According to rev-vdW-DF2, ZnNH (P4/nmm) has a magnetic moment per atom of 0.0 μ_B/atom.
According to r2SCAN, HgLi<sub>8</sub> (P-31m) has a magnetic moment per atom of 0.0 μ_B/atom.
At the r2SCAN+rVV10 level, SSeZr (P2<sub>1</sub>/m) shows a magnetic moment per atom of 0.0 μ_B/atom.
At the r2SCAN level, BaNb<sub>2</sub>O<sub>4</sub> (Pbcm) shows a magnetic moment per atom of 0.0 μ_B/atom.
At the r2SCAN level, CdRbScTe<sub>3</sub> (R-3m) shows a magnetic moment per atom of 0.0 μ_B/atom.
According to r2SCAN, CTi<sub>2</sub> (Fd-3m) has a magnetic moment per atom of 0.0 μ_B/atom.
According to r2SCAN+rVV10, Cl<sub>4</sub>Zr (C2/m) has a magnetic moment per atom of 0.0 μ_B/atom.
According to HSE06, HgLi<sub>2</sub>Se<sub>4</sub>Sn (I-4) has a magnetic moment per atom of 0.0 μ_B/atom.
According to r2SCAN+rVV10, BCLi<sub>3</sub>Pt<sub>2</sub> (P-6m2) has a magnetic moment per atom of 0.0 μ_B/atom.
At the r2SCAN level, NbNi<sub>3</sub>Pt<sub>3</sub>Sc (P6<sub>3</sub>/mmc) shows a magnetic moment per atom of 0.0 μ_B/atom.
At the r2SCAN level, MnN<sub>3</sub>Tb<sub>2</sub> (Immm) (remark: 4f moments left out) shows a magnetic moment per atom of 0.0 μ_B/atom.
At the r2SCAN level, MgZrGa2 (P4/mmm) shows a magnetic moment per atom of 0.0 μ_B/atom.
According to r2SCANh, Ca<sub>3</sub>KN<sub>4</sub>Nb (I4<sub>1</sub>/a) has a magnetic moment per atom of 0.0 μ_B/atom.
At the PBE level, CoIn<sub>5</sub>La (P4/mmm) shows a magnetic moment per atom of 0.0 μ_B/atom.
According to r2SCAN, Cu<sub>2</sub>LiP (P-3m1) has a magnetic moment per atom of 0.0 μ_B/atom.
At the optB86b-vdW level, Ag<sub>3</sub>CsNa<sub>2</sub>P<sub>2</sub> (R-3m) shows a magnetic moment per atom of 0.0 μ_B/atom.
At the r2SCAN+rVV10 level, BaI<sub>4</sub> (P2<sub>1</sub>) shows a magnetic moment per atom of 0.0 μ_B/atom.
At the HSE06 level, Cu₂GaBSe₄ (I4̄, tetragonal) shows a magnetic moment per atom of 0.0 μ_B/atom.
At the r2SCAN+rVV10 level, F<sub>10</sub>HPPb<sub>2</sub> (P-1) shows a magnetic moment per atom of 0.0 μ_B/atom.
According to r2SCAN, AuSn<sub>3</sub>Sr (P4/nmm) has a magnetic moment per atom of 0.0 μ_B/atom.
At the r2SCAN level, CdKSb (P6<sub>3</sub>/mmc) shows a magnetic moment per atom of 0.0 μ_B/atom.
At the r2SCAN level, AlNaO<sub>2</sub> (I-42d) shows a magnetic moment per atom of 0.0 μ_B/atom.
At the vdW-DF3-opt2 level, F<sub>3</sub>K (I4/mcm) shows a magnetic moment per atom of 0.0 μ_B/atom.
According to vdW-DF3-opt2, H<sub>3</sub>LiN<sub>4</sub>W<sub>2</sub> (Pm) has a magnetic moment per atom of 0.0 μ_B/atom.